Computed values

Formula, Symmetry, Theory, Result
Rb₃Pu₃SnSe₈, R3̄m, r2SCAN+rVV10, average Bader charge of Rb 0.80 e; average Bader charge of Pu 1.76 e; average Bader charge of Sn 1.27 e; average Bader charge of Se -1.12 e
CsHg₂Cl₄, P1̄, r2SCAN+rVV10, 5p orbital population per Cs atom (occupied states) 6.0; Cs 5p-band center vs. VBM (occupied states) -6.97 eV; 5d orbital population per Hg atom (occupied states) 9.9; Hg 5d-band center vs. VBM (occupied states) -5.74 eV; 3p orbital population per Cl atom (occupied states) 5.6; Cl 3p-band center vs. VBM (occupied states) -2.12 eV
Al2SiTe6, C2/c, r2SCAN+rVV10, conduction-band density-of-states effective mass 2.7 m_e; conduction band effective density of states N_c at 300 K 1.1e+20 cm^-3; spacing of the two lowest CBs 0.05 eV; hole effective mass 1.4 m_e; hole DOS effective mass 2.3 m_e; N_v at 300 K 8.5e+19 cm^-3
La₁₀Ge₄N₃, I4/mmm, r²SCAN, Re(ε) at 633 nm 5.3; imaginary permittivity ε″ at 633 nm 15